| crystal | space group | theory | net moment [μB/atom] |
|---|---|---|---|
| CsLi₂Tl₂ScF₈ | #164 | r2SCAN | 0.00 |
| AlGe2 | Pmma | r2SCAN | 0.00 |
| Ruddlesden-Popper Ba2SnO4 | I4/mmm | r2SCAN | 0.00 |
| YbOs3PtSb12 | R-3 | r2SCAN | 0.00 |